{"formula": "Cs3Y3HgCd2Se9", "sg": "Cmcm", "case": "neutral Se vacancy, Se-rich", "xc": "r²SCAN+rVV10", "defect formation energy [eV]": 1.9}
{"formula": "monoclinic AlAgSeS", "sg": "Cc", "case": "V_Ag^{0} center, silver-rich environment", "xc": "r²SCAN+rVV10", "defect formation energy [eV]": 1.1}
{"formula": "rock-salt yttrium arsenide", "sg": "Fm-3m", "case": "V_As^{0} center, arsenic-rich environment", "xc": "r2SCAN", "defect formation energy [eV]": 3.6}
{"formula": "Cu3AsTe4", "sg": "Pmn21", "case": "neutral Cu vacancy, Cu-rich", "xc": "r2SCAN", "defect formation energy [eV]": 0.4}
{"formula": "tetragonal scandium silver aluminum silicide (Sc4AgAlSi4)", "sg": "P4/m", "case": "V_Sc^{0} center, scandium-rich environment", "xc": "r2SCAN", "defect formation energy [eV]": 3.4}
{"formula": "hexagonal ZrCoGa intermetallic", "sg": "P-62m", "case": "V_Zr^{0} center, zirconium-rich environment", "xc": "r2SCAN", "defect formation energy [eV]": 4.0}
{"formula": "monoclinic RuAsTe", "sg": "P2_1/c", "case": "V_As^{0} center, arsenic-rich environment", "xc": "r²SCAN+rVV10", "defect formation energy [eV]": 4.2}
{"formula": "wurtzite-derived MoZn3N4", "case": "V_N^{0} center, nitrogen-rich environment", "xc": "r2SCAN", "defect formation energy [eV]": 2.8}
{"formula": "tetragonal ZrOTe", "sg": "P4/nmm", "case": "V_O^{0} center, oxygen-rich environment", "xc": "r2SCAN", "defect formation energy [eV]": 5.2}
{"formula": "orthorhombic LaAu2In4 intermetallic", "sg": "Pnma", "case": "V_La^{0} center, lanthanum-rich environment", "xc": "r2SCAN", "defect formation energy [eV]": 2.4}
{"formula": "tetragonal bismuth aluminum selenide (BiAl2Se4)", "sg": "P4/nnc", "case": "V_Se^{0} center, selenium-rich environment", "xc": "r²SCANh", "defect formation energy [eV]": 3.4}
{"formula": "orthorhombic CuAu intermetallic", "sg": "Imma", "case": "V_Cu^{0} center, copper-rich environment", "xc": "r2SCAN", "defect formation energy [eV]": 0.5}
{"formula": "tetragonal thorium nickel silicide (ThNi2Si2)", "sg": "I4/mmm", "case": "V_Ni^{0} center, nickel-rich environment", "xc": "r2SCAN", "defect formation energy [eV]": 1.6}
{"formula": "4H-tin(IV) sulfide", "case": "V_S^{0} center, sulfur-rich environment", "xc": "HSE06+D3", "defect formation energy [eV]": 2.4}
{"formula": "Ca3TeO6", "sg": "P21/c", "case": "neutral O vacancy, O-rich", "xc": "r2SCAN", "defect formation energy [eV]": 3.9}
{"formula": "trigonal barium strontium vanadium nitride (BaSrV4N8)", "sg": "P-31m", "case": "v_N^{0} center, nitrogen-rich environment", "xc": "r2SCAN", "defect formation energy [eV]": 3.1}